At the r2SCAN+rVV10 level, Tl4Ga4SSe7 [Pm] (+1% biaxial strain parallel to (001)) shows an atomic volume of 27.4 Å3/atom. According to PBE+D4, rock-salt MgSe [Fm-3m] has an atomic volume of 20.6 Å3/atom. At the rev-vdW-DF2 level, CrVSe2Te2 [P-6m2] (-3% biaxial strain parallel to (0001)) shows an atomic volume of 20.9 Å3/atom. At the LDA level, TaMo7 [C2/m] shows an atomic volume of 15.2 Å3/atom.